Calculated properties

## zirconium in place of an nickel atom in amorphous Ni50Ta50, mean over sites
PBEsol on r2SCAN geometries results
remark: not checked against measurements; a learned potential made the glass; some hops differ from the host atom's; only 1 site gave a value; sites were chosen for an easy hop of the host's atom
binding energy to a neighbouring Ni vacancy (positive if they attract): 0.04 eV